compound, symmetry, case, functional, result
barium bismuth hafnium oxide (BaBi2HfO6), R3, +2.25% shear strain between [0001] and [1-100], HSE06, computed bandgap energy 4.07 eV
O2Pb2Se2Zr, I4/mmm, -, mBEEF, electron effective mass m* 0.36 m_0